{"compound": "magnesium monoxide", "system": "Na substitutional on Mg, charge 0, spin 1/2, about Cs symmetry, nucleus: O with 6 Mg at 2.09 to 2.14 Å, 2.88 Å from the atom with the most spin", "method": "r²SCAN on HSE06 geometries", "remark": "HSE06, which gave the structure, may spread the hole too far; its structure isn't quite that of the measured centre; in a test radical the isotropic part was over 25% off the all-electron value", "isotropic hyperfine parameter a for ¹⁷O [MHz]": -5.32, "anisotropic ¹⁷O hyperfine coupling constant b (A∥ = a + 2b) [MHz]": -8.00}
{"compound": "corundum (aluminium oxide)", "system": "interstitial Ni, charge -1, spin 1/2, about C1 symmetry, nucleus: O with 3 Al at 1.82 to 1.90 Å and 1 Ni at 1.97 Å, 1.97 Å from the atom with the most spin", "method": "DD-PBE0 on HSE06 geometries", "remark": "this charge is never the stable one", "isotropic hyperfine parameter a for ¹⁷O [MHz]": -189, "anisotropic ¹⁷O hyperfine coupling constant b (A∥ = a + 2b) [MHz]": -21.5, "¹⁷O CQ [MHz]": 2.66, "net spin within the atom's Voronoi cell [electrons]": 0.140}